La3SiTe2 [Fddd] by r2SCAN+rVV10 -> ρ 5.91 g/cm3, E_hull (compound itself excluded from the hull) -17 meV per atom, atomization energy per atom 5.33 eV/atom, DOS at EF 0.38 per eV per atom
orthorhombic AuCsO₂ [Cmcm] by r2SCAN -> ρ 6.08 g/cm3, E_hull (compound itself excluded from the hull) -103 meV per atom, atomization energy per atom 3.31 eV/atom